compound, space group, functional, magnetic moment [μB/atom]
Al14Sr13, #12, r²SCAN, 0.0
PaCe3K3S8, #166, r2SCAN+rVV10, 0.3
Sr2NiTeO6, Fm-3m, r2SCAN+U, 0.0
FeSc2Si2, #127, r²SCAN, 0.0
Cu2NpI6, C2/m, r2SCAN+U+rVV10, 0.3
Al2GaSr8, #12, r²SCAN, 0.1
PaMnTl2S4, #10, r²SCAN, 0.0
NaLi2MnCO7P, #2, r2SCAN+U, 0.0
PuNp2Li3Se6, #12, r²SCAN, 1.1
V3Zr2Si, #194, r²SCAN, 0.2
PuUNa2Br8, #10, r2SCAN+U, 0.7
AuFr2Cl4, #123, r2SCAN+rVV10, 0.0